Calculated properties

| formula | symmetry | case | functional | remark | result |
|---|---|---|---|---|---|
| Hf3SiO8 | P-43m, No. 215 | - | r2SCAN meta-GGA | - | shear modulus 99 GPa; Young's modulus 263 GPa |
| Hf17Ge18 | P21, No. 4 | - | GGA-PBEsol | - | net moment 0.00 μB per atom |
| CaPbSiO5 | C2/c | (100) surface | r2SCAN meta-GGA | - | surface energy 0.67 J/m² |
| Rb3BaSrTaO6 | C2, No. 5 | - | G0W0@r²SCAN | - | computed band gap by G0W0 5.07 eV |
| Cs2ZnTe2 | Ibam | - | r²SCAN+rVV10 | - | density 4.65 g/cm³; energy above competing phases -49 meV/atom; cohesive energy 2.73 eV/atom |
| CdCO2I2 | P21/c | - | r²SCAN+rVV10 | - | energy of formation -1.02 eV per atom |
| PbSn3(SO4)4F8 | P1 | - | r²SCAN+rVV10 | - | net moment 0.00 μB per atom |
| CdNiPd3O8 | R-3m | - | r²SCAN+U | - | net moment 0.00 μB per atom |
| silver hexafluoroaluminate | C2/m, No. 12 | - | r2SCAN meta-GGA | - | energy of formation -2.27 eV per atom |
| Li2MgSiTe4 | Pc, No. 7 | - | r2SCAN meta-GGA | - | energy of formation -0.76 eV per atom |
| ThFe2Co2Si2P10 | C2/m, No. 12 | - | HSE06 hybrid DFT | - | computed band gap 0.46 eV |
| In2Cr3O12 | Ia-3d, No. 230 | - | HSE06 hybrid DFT | - | computed least direct gap 3.68 eV |
| tantalum dioxide | I41/a, No. 88 | (001) facet | r2SCAN meta-GGA | - | ionization potential 4.52 eV |
| IrB6O12 | R-3 | - | HSE06 hybrid DFT | - | computed band gap 2.18 eV |
| SrCa2O3 | P-3m1, No. 164 | - | HSE06 hybrid DFT | - | computed least direct gap 5.22 eV; computed band gap with spin-orbit coupling 4.89 eV |
| Cs5BaPd9Se12 | Cmme, No. 67 | - | r2SCAN meta-GGA | - | volume 28.9 Å³ per atom |
| Fe3CoAs8 | P2/m, No. 10 | - | r2SCAN meta-GGA | - | net moment 0.00 μB per atom |
| ZrTiRh6 | P63/mmc, No. 194 | - | r2SCAN meta-GGA | - | bulk modulus 238 GPa |
| Zr35TaReAl17C18 | P3m1, No. 156 | - | r2SCAN meta-GGA | the magnetic order is undecided | largest atomic moment 0.13 μB; magnetisation 0.01 T; size of the spin polarisation at Fermi level 4 % |
| ZrVGe | P4/nmm, No. 129 | - | r2SCAN meta-GGA | - | bulk modulus 138 GPa |
| Ti2Fe3Sb2 | R3m, No. 160 | - | r2SCAN meta-GGA | - | volume 15.2 Å³ per atom |
| half-Heusler NbIrSn | - | (110) facet | r2SCAN meta-GGA | - | surface energy 2.20 J/m² |
| InAlO3 | P63/mmc, No. 194 | - | r²SCANh | - | computed least direct gap 4.29 eV; computed band gap with spin-orbit coupling 3.97 eV; density 5.85 g/cm³; energy above competing phases 33 meV/atom |
| Ni5MnO6 | C2/m, No. 12 | V_{Ni}⁰ center | r²SCAN+U | - | change of the net moment by a vacancy 0.00 μB |